DFT results

[r2SCAN-D4/SMD//B3LYP-D4] aqueous cleavage of the Si-Si bond of SiF3-SiH2CH3 (a cluster model of carbon-doped silicon) by HF, 3 further explicit waters, etchant at 1 mol/L, associative path (remark: this method missed its lab check; the change with temperature is unreliable): per-bond log10 TST rate (rate in s⁻¹) for 1 M etchant at T = 80 °C = -3.8
[LC-ωPBE-D3(BJ)/SMD//B3LYP-D4] the aqueous cleavage of the Si-N bond of Si(NH2)2F-N(SiH3)2 (a cluster model of silicon nitride) by water (helped by H3PO4), 3 further explicit waters, etchant at 1 mol/L, associative path (remark: this method missed its lab check; the change with temperature is unreliable; probably overstates the barrier, as another protonated group would leave first; counts from a minimum that may not be reached; ωB97M-V's Si-N barriers are far below those from measured etch rates): per-bond log10 TST rate (rate in s⁻¹) for 1 M etchant at T = 80 °C = 6.7
[ωB97M-V/C-PCM//B3LYP-D4] aqueous oxidation of the Si-H bond of Si(OSiH3)2(SiH3)-H (a cluster model of silicon's native oxide) by ClO⁻, 3 further explicit waters, etchant at 1 mol/L, multistep oxidation (remark: this method missed its lab check; the change with temperature is unreliable; only the oxidant's O transfer was searched, and its Cl transfer may be much faster): per-bond log10 TST rate (rate in s⁻¹) for 1 M etchant at T = 80 °C = 1.4
[LC-ωPBE-D3(BJ)/SMD//B3LYP-D4] aqueous-phase Si–N bond scission by F⁻/NH4⁺ in the SiN_x model cluster Si(NHSiH3)F2-NHSiH3, 3 further explicit waters, etchant at 1 mol/L, its parts already together, associative path (remark: this method missed its lab check; the change with temperature is unreliable; a lower path may exist; ωB97M-V's Si-N barriers are far below those from measured etch rates): log10 k (Eyring, per bond, k in s⁻¹, 80 °C, 1 M preassociated etchant) = 4.3
[PBE0-D3(BJ)/SMD//B3LYP-D4] Si–O bond cleavage in SiF3-OSi(OH)3 (a cluster model of SiO2) by HF in aqueous solution, no further explicit waters, etchant at 1 mol/L, associative path (remark: this method missed its lab check; the change with temperature is unreliable): per-bond log10 TST rate (rate in s⁻¹) for 1 M etchant at T = 80 °C = -3.0
[ωB97M-V/C-PCM//B3LYP-D4] Si–Si bond oxidation in SiH2(SiH3)-SiH3 (Si cluster model) by aqueous HO2⁻, no further explicit waters, etchant at 1 mol/L, multistep oxidation (remark: this method missed its lab check; the change with temperature is unreliable; with so few waters the barrier may be far off): per-bond log10 TST rate (rate in s⁻¹) for 1 M etchant at T = 80 °C = 7.2
[ωB97M-V/C-PCM//B3LYP-D4] the aqueous cleavage of the Si-Ge bond of Si(OH)2F-GeH3 (a cluster model of SiGe) by HF2⁻, 3 further explicit waters, etchant at 1 mol/L, associative path (remark: this method missed its lab check; the change with temperature is unreliable; ωB97M-V's barriers for Ge and SiGe are far above those from measured etch rates): per-bond log10 TST rate (rate in s⁻¹) for 1 M etchant at T = 80 °C = 5.9
[r2SCAN-D4/SMD//B3LYP-D4] hydrolysis of the Al–N bond in the AlN cluster model Al(NH2)2(NH3)-NHAl(NH2)2(NH3) by H2O in aqueous solution, 3 further explicit waters, in pure water, hydrolysis (remark: this method missed its lab check; the change with temperature is unreliable; the metal has fewer neighbors than in many solids, so may react far more easily than its film; the metal may hold too few waters; ωB97M-V's barriers on metals are below measured ones; forms with a further bridge, which can be much lower, were left out): per-bond log10 TST rate (rate in s⁻¹) in water alone at T = 80 °C = 7.9, per-bond log10 TST rate (rate in s⁻¹) in water alone at T = 160 °C = 8.9
[LC-ωPBE-D3(BJ)/SMD//B3LYP-D4] solution-phase oxidation by HO2⁻ of the Si–Ge linkage in SiF3–Ge(SiH3)3 (a cluster mimicking SiGe, with water as solvent), 3 further explicit waters, etchant at 1 mol/L, multistep oxidation (remark: this method missed its lab check; the change with temperature is unreliable; ωB97M-V's barriers for Ge and SiGe are far above those from measured etch rates): per-bond log10 TST rate (rate in s⁻¹) for 1 M etchant at T = 80 °C = 4.1
[LC-ωPBE-D3(BJ)/SMD//B3LYP-D4] Ti–O bond cleavage in Ti(OH)F2-OTi(OH)3 (a cluster model of TiO2) by F⁻ in aqueous solution, 3 further explicit waters, etchant at 1 mol/L, a path on which the metal first binds the new group (remark: this method missed its lab check; the change with temperature is unreliable; the metal has fewer neighbors than in many solids, so may react far more easily than its film; the metal may hold too few waters; ωB97M-V's barriers on metals are below measured ones; forms with a further bridge, which can be much lower, were left out): per-bond log10 TST rate (rate in s⁻¹) for 1 M etchant at T = 80 °C = 7.1
[PBE0-D3(BJ)/SMD//B3LYP-D4] Si–Ge bond cleavage in SiF3-Ge(SiH3)3 (a cluster model of SiGe) by F⁻ in aqueous solution, 3 further explicit waters, etchant at 1 mol/L, associative path (remark: this method missed its lab check; the change with temperature is unreliable; rough, as its top isn't a saddle; ωB97M-V's barriers for Ge and SiGe are far above those from measured etch rates): per-bond log10 TST rate (rate in s⁻¹) for 1 M etchant at T = 80 °C = 6.3
[PBE0-D3(BJ)/SMD//B3LYP-D4] aqueous-phase Hf–O bond scission in the cluster model Hf(OH)3–OAl(OH)2(H2O) of doped or mixed HfO2, etchant HF2⁻, 3 further explicit waters, etchant at 1 mol/L, a path on which the metal first binds the new group (remark: this method missed its lab check; the change with temperature is unreliable; the metal has fewer neighbors than in many solids, so may react far more easily than its film; the metal may hold too few waters; ωB97M-V's barriers on metals are below measured ones; forms with a further bridge, which can be much lower, were left out): per-bond log10 TST rate (rate in s⁻¹) for 1 M etchant at T = 80 °C = 6.4
[LC-ωPBE-D3(BJ)/SMD//B3LYP-D4] NH3-facilitated water attack on cluster-modeled SiCN (Si(CH2SiH3)(OH)2-NHSiH3) with Si-N bond rupture in an aqueous medium, 3 further explicit waters, etchant at 1 mol/L, associative path (remark: this method missed its lab check; the change with temperature is unreliable; ωB97M-V's Si-N barriers are far below those from measured etch rates): per-bond log10 TST rate (rate in s⁻¹) for 1 M etchant at T = 80 °C = 0.4
[r2SCAN-D4/SMD//B3LYP-D4] aqueous cleavage of the B-O bond of B(OH)F-OSi(OH)3 (a cluster model of borosilicate glass) by HF with H3PO4, 3 further explicit waters, etchant at 1 mol/L, its parts already together, associative path (remark: this method missed its lab check; the change with temperature is unreliable; rough, as its top isn't a saddle): log10 k (Eyring, per bond, k in s⁻¹, 80 °C, 1 M preassociated etchant) = 5.6, log10 k (Eyring, per bond, k in s⁻¹, 160 °C, 1 M preassociated etchant) = 6.4
[ωB97M-V/C-PCM//B3LYP-D4] OH⁻-mediated scission of the Si–Sb bond in SiF3–SbH2 in water (Si:Sb cluster model), 3 further explicit waters, etchant at 1 mol/L, associative path (remark: this method missed its lab check; the change with temperature is unreliable): per-bond log10 TST rate (rate in s⁻¹) for 1 M etchant at T = 80 °C = 5.0
[ωB97M-V/C-PCM//B3LYP-D4] NH3-facilitated water attack on cluster-modeled SiGe (Ge(SiH3)2(OH)-SiH3) with Ge-Si bond rupture in an aqueous medium, 3 further explicit waters, etchant at 1 mol/L, associative path (remark: this method missed its lab check; the change with temperature is unreliable; ωB97M-V's barriers for Ge and SiGe are far above those from measured etch rates): per-bond log10 TST rate (rate in s⁻¹) for 1 M etchant at T = 80 °C = -8.0